Simulation summary

α-cristobalite SiO2(101) with 4.9 single silanols per nm², band of the free O-H stretch of hydrogen-bonded OH2 bonded to Y (one mode per cell) at the reacting site before the step Y-O-H* + HfCl4 → Y-O-HfCl3* + HCl (earlier: YCp3 binds at O-H and loses Cp as CpH, then H2O replaces the grafted group's Cp with OH, releasing CpH (twice)), 1.6 nm² cell by r2SCAN+rVV10 (remark: such values missed their lab check in r2SCAN+rVV10; one OH had gained or lost an atom beforehand, which the equation doesn't show; noisy force constants) -> harmonic wavenumber 3804 cm^-1, harmonic wavenumber after deuteration (H → D) 2771 cm^-1
β-Si$_3$N$_4$(0001) with NH$_2$ and NH coverages of 6.0 and 6.0 nm⁻², band of the free N-H stretch of hydrogen-bonded NH2 bonded to Hf and Si (one mode per cell) at the reacting site before the step N-HfCl(NH2)2* + NH3 → N-Hf(NH2)3* + HCl (earlier: HfCl4 binds at N-H and loses Cl as HCl, then NH3 replaces the grafted group's Cl with NH2, releasing HCl (twice)), 1.5 nm² cell by r2SCAN+rVV10 (remark: such values missed their lab check in r2SCAN+rVV10) -> harmonic wavenumber 3461 cm^-1, harmonic wavenumber after deuteration (H → D) 2531 cm^-1
Si(100)-(2×1), with one OH and one H on each dimer, and every OH on the same side of the row, band of the bend of OH bonded to Si (the higher in wavenumber of 2 such; one mode per cell) at the reacting site before the step O-H* + O-MoO2Cl* → (O)2MoO2* + HCl (earlier: MoO2Cl2 binds at O-H and loses Cl as HCl), 1.2 nm² cell by r2SCAN+rVV10 -> harmonic wavenumber 976 cm^-1, harmonic wavenumber after deuteration (H → D) 710 cm^-1